Calculated properties

Bi4UNb10TcO36 (space group P-1) | r2SCAN | density ρ: 6.51 g/cm3 | signed distance to the hull of all other phases (positive above): 16 meV per atom | cohesive energy: 6.16 eV/atom